DFT results

When orthorhombic HfGd2S5 (space group Pnma, orthorhombic) is calculated with r2SCAN, the elongation of the equilibrium crystal habit is 1.08, the flatness of the Wulff construction is 1.38, the percentage of total facet area from the dominant form in the equilibrium morphology is 24 %, the Wulff-shape surface energy Σγ_hkl A_hkl/ΣA_hkl is 0.71 J m-2, the nanoparticle formation energy (size 5 nm) is -2.042 eV atom⁻¹ and the sphericity of the equilibrium crystal shape is 0.92.

We ran r2SCAN+rVV10 on trigonal BaSi2 (space group P-3m1, trigonal) and found that its elongation of the equilibrium crystal habit is 1.35, its flatness of the Wulff construction is 1, its percentage of total facet area from the dominant form in the equilibrium morphology is 28 %, its Wulff-shape surface energy Σγ_hkl A_hkl/ΣA_hkl is 0.647 J m-2, its nanoparticle formation energy (size 5 nm) is -0.324 eV atom⁻¹ and its sphericity of the equilibrium crystal shape is 0.93.

When trigonal Zr6N (space group P-31m, trigonal) is calculated with r2SCAN, the elongation of the equilibrium crystal habit is 1.13, the flatness of the Wulff construction is 1, the percentage of total facet area from the dominant form in the equilibrium morphology is 31.4 %, the Wulff-shape surface energy Σγ_hkl A_hkl/ΣA_hkl is 1.79 J m-2, the nanoparticle formation energy (size 5 nm) is -0.283 eV atom⁻¹ and the sphericity of the equilibrium crystal shape is 0.96.

When tetragonal Al4NiSc2Ge2 (space group I4/mmm, tetragonal) is calculated with r2SCAN+rVV10, the elongation of the equilibrium crystal habit is 1, the flatness of the Wulff construction is 1.05, the Wulff-shape surface energy Σγ_hkl A_hkl/ΣA_hkl is 1.354 J m-2, the nanoparticle formation energy (size 5 nm) is -0.448 eV atom⁻¹ and the sphericity of the equilibrium crystal shape is 0.94.

When monoclinic WLu2O6 (space group P2/c, monoclinic) is calculated with r2SCAN, the elongation of the equilibrium crystal habit is 1.03, the flatness of the Wulff construction is 1.048, the percentage of total facet area from the dominant form in the equilibrium morphology is 42 %, the Wulff-shape surface energy Σγ_hkl A_hkl/ΣA_hkl is 1.08 J m-2, the nanoparticle formation energy (size 5 nm) is -3.174 eV atom⁻¹ and the sphericity of the equilibrium crystal shape is 0.89.

We ran r2SCAN+rVV10 on LaY3O6 (space group Ia-3) and found that its elongation of the equilibrium crystal habit is 1, its flatness of the Wulff construction is 1, its Wulff-shape surface energy Σγ_hkl A_hkl/ΣA_hkl is 1.09 J m-2, its nanoparticle formation energy (size 5 nm) is -3.695 eV atom⁻¹ and its sphericity of the equilibrium crystal shape is 0.848.

We ran r2SCAN on trigonal Ga2Co3Ta (space group P-3m1, trigonal) and found that its elongation of the equilibrium crystal habit is 1, its flatness of the Wulff construction is 1.09, its Wulff-shape surface energy Σγ_hkl A_hkl/ΣA_hkl is 2.17 J m-2, its nanoparticle formation energy (size 5 nm) is -0.058 eV atom⁻¹ and its sphericity of the equilibrium crystal shape is 0.93.

We ran r2SCAN+rVV10 on tetragonal Sc8Te (space group I4/mmm, tetragonal) and found that its elongation of the equilibrium crystal habit is 1.05, its flatness of the Wulff construction is 1, its Wulff-shape surface energy Σγ_hkl A_hkl/ΣA_hkl is 1.042 J m-2, its nanoparticle formation energy (size 5 nm) is 0.017 eV atom⁻¹ and its sphericity of the equilibrium crystal shape is 0.92.

We ran r2SCAN on tetragonal VMg2O4 (space group I41/amd, tetragonal) (remark: with most of the surface rearranged) and found that its elongation of the equilibrium crystal habit is 1.05, its flatness of the Wulff construction is 1, its percentage of total facet area from the dominant form in the equilibrium morphology is 68 %, its Wulff-shape surface energy Σγ_hkl A_hkl/ΣA_hkl is 1.02 J m-2, its nanoparticle formation energy (size 5 nm) is -2.718 eV atom⁻¹ and its contribution of {001} to the surface area of the equilibrium crystal shape (ECS) is 32.3 %.

We ran r2SCAN on orthorhombic CoZr3As2 (space group Pnma, orthorhombic) and found that its elongation of the equilibrium crystal habit is 1.03, its flatness of the Wulff construction is 1.05, its Wulff-shape surface energy Σγ_hkl A_hkl/ΣA_hkl is 1.61 J m-2, its nanoparticle formation energy (size 5 nm) is -0.744 eV atom⁻¹ and its sphericity of the equilibrium crystal shape is 0.94.

We ran r2SCAN on tetragonal Cr2B and found that its elongation of the equilibrium crystal habit is 1, its flatness of the Wulff construction is 1.04, its Wulff-shape surface energy Σγ_hkl A_hkl/ΣA_hkl is 3.70 J m-2, its nanoparticle formation energy (size 5 nm) is 0.047 eV atom⁻¹, its sphericity of the equilibrium crystal shape is 0.97 and its contribution of {001} to the surface area of the equilibrium crystal shape (ECS) is 3 %.

We ran r2SCAN on CrMn2B4 (space group Immm) and found that its elongation of the equilibrium crystal habit is 1.02, its flatness of the Wulff construction is 1.003, its Wulff-shape surface energy Σγ_hkl A_hkl/ΣA_hkl is 2.31 J m-2 and its nanoparticle formation energy (size 5 nm) is -0.264 eV atom⁻¹.